nickel monoaluminide (NiAl) [Pm-3m] (in uniaxial strain normal to (100), lateral lattice held) was studied in RPBE, where its true tensile stress (at 18% tensile strain) equals 19.5 GPa.
(Sr, Zr)-codoped w-AlN with Sr on 12.5% and Zr on 12.5% of cation sites (stress-free, one quasi-random Al36Sr6Zr6N48 cell) was studied in r2SCAN+rVV10, where its volume per cation site equals 24.02 Å³, its c/a ratio equals 1.577 and its mean internal parameter u equals 0.3860.